Computed values

When MoW<sub>3</sub>S<sub>12</sub> (#75) is calculated with r2SCAN+D3(BJ) (remark: doubtful: the cell and its end members may not have kept one structure), the energy of mixing from WS3 and MoS3 in the P4/ncc structure is -0.105 meV/atom.